formula  symmetry  system  functional  remark  formation energy [eV]
intermetallic Ti₆IrPd  Pm3̄  neutral V_Pd center, 32-atom cell, from the pure elements  r2SCAN meta-GGA  -  4.2
palladium bismuth sulfide (Pd₃Bi₂S₂)  I2₁3  neutral Biᵢ center, 28-atom cell, from the pure elements  DFT-LDA  doubtful: it includes the strain energy of another functional's geometry  2.0
AsS₂  -  neutral As_S center (next to 1 S) in a sheet, 30-atom cell, S-rich  vdW-DF-C09  doubtful: it includes the strain energy of another functional's geometry  1.3
magnesium platinum silicide (MgPt₂Si₂)  C2/m  neutral V_Pt center, 30-atom cell, from the pure elements  HSE06 hybrid DFT  doubtful: it includes the strain energy of another functional's geometry  2.9
MoO3  Pnna  neutral Mo vacancy, 32-atom cell, O-rich  DFT (PBEsol)  -  2.9
Cu₃TeS₃F  R3m  neutral Cu_S center, 32-atom cell, from the pure elements  DFT (PBEsol)  -  1.7
Sn3Si4Ge7  Imm2  neutral Sn vacancy (site 3 of 3), 28-atom cell, from the pure elements  DFT-LDA  doubtful: it includes the strain energy of another functional's geometry  2.7
platinum copper selenide (Pt₄CuSe₈)  R3̄m  neutral Ptᵢ center, 26-atom cell, from the pure elements  r2SCAN+SOC  doubtful: it includes the strain energy of another functional's geometry  0.8
silver tin selenide (Ag₄SnSe₅)  I4/m  neutral V_Ag center, 40-atom cell, from the pure elements  HSE06 hybrid DFT  doubtful: it includes the strain energy of another functional's geometry  0.8
Hf₃S₂Se₃Te  Cm  neutral Teᵢ center, 27-atom cell, from the pure elements  HSE06+D3(BJ)  doubtful: it includes the strain energy of another functional's geometry  2.0
barium silver arsenide (Ba₈AgAs₅)  I4̄  neutral Ag_As center (site 2 of 2), 28-atom cell, from the pure elements  MACE-MPA-0 (machine-learned potential)  -  2.1
SnGeSi₁₀  P3m1  neutral Ge_Si center (site 5 of 10), 48-atom cell, from the pure elements  GAM  doubtful: it includes the strain energy of another functional's geometry  0.1
barium cadmium antimonide (Ba₂Cd₂Sb₃)  C2/m  neutral V_Ba center (6-fold site), 28-atom cell, from the pure elements  rev-vdW-DF2  doubtful: it includes the strain energy of another functional's geometry  3.6
Ta6Ga5  P63/mmc  neutral Ga interstitial, 44-atom cell, Ta-rich  r2SCAN+D3(BJ)  -  0.3
intermetallic Ca₂PtAl₃  P6₃/mmc  neutral V_Al center, 36-atom cell, from the pure elements  r2SCAN+SOC  doubtful: it includes the strain energy of another functional's geometry  1.8
ordered PbSe₀.₇₅Te₀.₂₅  I4/mmm  neutral V_Se center (site 2 of 2), 32-atom cell, from the pure elements  HSE06 hybrid DFT  doubtful: it includes the strain energy of another functional's geometry  2.6
intermetallic Hf₂Mn₃Ga  R3̄m  neutral Hf_Mn center, 24-atom cell, from the pure elements  DFT (PBEsol)  -  1.2
NbMo₃C₂N₂  P6̄m2  neutral V_Mo center (next to 3 C and 3 N), 32-atom cell, from the pure elements  r2SCAN+D3(BJ)  -  3.9
ordered In₀.₂₅Al₀.₇₅As₀.₇₅Sb₀.₂₅  Amm2  neutral Al_As center (next to 3 Al and 1 In), 32-atom cell, from the pure elements  HSE06 hybrid DFT  doubtful: it includes the strain energy of another functional's geometry  3.5
Co2PtNiAl4  R-3m  neutral Co vacancy, 32-atom cell, from the pure elements  HSE06 hybrid DFT  doubtful: it includes the strain energy of another functional's geometry  1.1
lanthanum nickel gold germanide (La₂NiAu₃Ge₄)  P4̄m2  neutral V_Ge center (site 1 of 3), 30-atom cell, from the pure elements  r2SCAN meta-GGA  -  0.3
titanium molybdenum selenide (TiMo₃Se₈)  Pmm2  neutral V_Se center (site 3 of 4), 48-atom cell, from the pure elements  HSE06 hybrid DFT  doubtful: it includes the strain energy of another functional's geometry  3.2
yttrium gold silicide (YAuSi)  P31m  neutral V_Si center (next to 6 Au and 3 Y), 27-atom cell, from the pure elements  DFT (PBEsol)  -  0.9
lanthanum rhodium aluminum germanide (La₂RhAl₄Ge₂)  C2/m  neutral V_Ge center, 36-atom cell, from the pure elements  HSE06 hybrid DFT  doubtful: it includes the strain energy of another functional's geometry  2.4
NbAuAl2  P4/mmm  neutral Al vacancy, 32-atom cell, from the pure elements  DFT (PBEsol)  -  2.2
intermetallic Hf₂V₃Rh  R3̄m  neutral Vac_V center, 24-atom cell, from the pure elements  rev-vdW-DF2  doubtful: it includes the strain energy of another functional's geometry  2.8
Ti6N  P-31m  neutral Ti interstitial, 28-atom cell, N-rich  HSE06 hybrid DFT  doubtful: it includes the strain energy of another functional's geometry  3.9
rubidium manganese arsenide (RbMnAs)  P4/nmm  neutral V_Rb center, 24-atom cell, from the pure elements  HSE06 hybrid DFT  doubtful: it includes the strain energy of another functional's geometry  1.2
rubidium beryllium arsenide (RbBe₄As₃)  P4/mmm  neutral V_Be center, 32-atom cell, from the pure elements  DFT-LDA  doubtful: it includes the strain energy of another functional's geometry  1.0
Sc3Ga  Pm-3m  neutral O interstitial, 32-atom cell, Sc-rich  DFT (PBEsol)  -  -6.5
YSc3Al4N8  Cm  neutral O interstitial, 48-atom cell, from the pure elements  DFT-LDA  doubtful: it includes the strain energy of another functional's geometry  -1.5
yttrium scandium oxide (Y₃ScO)  Pm3̄m  neutral V_Sc center, 35-atom cell, from the pure elements  HSE06 hybrid DFT  doubtful: it includes the strain energy of another functional's geometry  1.4